Simulation summary

HSE06 run on ScHf2ZrN4 (P2/m), neutral Sc vacancy, 32-atom cell finished: density of states within about 0.4 eV of the Fermi level = 0.209 states/eV per atom
HSE06 run on (010) monoclinic Ag3Al2Zn3 surface (C2/m, monoclinic), 11.4 Å thin film finished: work function = 4.47 eV
r2SCAN run on monoclinic S3SeZn4 (Cm, monoclinic) finished: shear modulus (Hill average) = 34.28 GPa, Young's modulus (Hill average) = 89.35 GPa, Poisson's ratio (Hill average) = 0.303, longitudinal speed of sound in a polycrystal = 5.201 km/s, transverse speed of sound in a polycrystal = 2.763 km/s, elastic Debye temperature = 337.6 K
HSE06 run on (11-20) rhombohedral CoNi2Zn surface (R-3m, rhombohedral), 7.5 Å thin film (remark: doubtful: it includes the strain energy of another functional's geometry) finished: surface energy = 1.17 J/m²
PBEsol run on Al5Co2NiRu2, (11-20) film, thickness: approx. 8 Å, indexing: ordered cell, substitution: Cu for outermost Al finished: work function = 4.94 eV
LDA run on cubic Au4BaBi (F-43m, cubic) finished: density of states within about 0.4 eV of the Fermi level = 0.338 states/eV per atom
MS1 run on 2H delafossite CuO2Y, Co-for-Cu substitution (Co_Cu), 1/8 substitution (remark: doubtful: it includes the strain energy of another functional's geometry) finished: substitution energy = 0.44 eV
HSE06 run on (001) tetragonal HfIn2 surface (I41/amd, tetragonal), 6.7 Å thin film finished: density of states within about 0.2 eV of the Fermi level = 0.428 states/eV per atom
HISS run on tetragonal Ag2BeI4 (I-42m, tetragonal) finished: theoretical band gap = 4.04 eV
r2SCAN run on hexagonal Cu3Sn (P63/mmc, hexagonal), Pt-for-Sn substitution (Pt_Sn), 1/6 substitution finished: lattice constant a = 5.441 Å, lattice constant c = 4.293 Å, mean distance from the doped site to its 12 nearest neighbours = 2.662 Å, change in volume per atom = -2.001 %
r2SCAN run on triclinic In7O12Pb (P1, triclinic), close dopant pair finished: shortest distance between the two Pb atoms = 3.495 Å
HSE06 run on Pt2STe3, neutral S vacancy (V_S) in a sheet, supercell of 36 atoms finished: height between the outermost atoms = 3.488 Å, mean outward shift of the defect site's first shell of neighbours = 0.031 Å, largest shift of a host atom = 0.123 Å